We ran rVV10 on monoclinic TlCdFBr<sub>2</sub> (P2<sub>1</sub>/m) (+1% equibiaxial strain in (001)) (remark: without LO-TO splitting) and found that its highest zone-center phonon is 317 cm-1.

We ran GGA-PBEsol on tetragonal KCd<sub>2</sub>InSe<sub>4</sub> (I-42m) (+1% equibiaxial strain in (001)) (remark: doubtful: it relaxed to a cell whose proportions differ from the given one's by over 8%; without LO-TO splitting) and found that its highest zone-center phonon is 213 cm-1.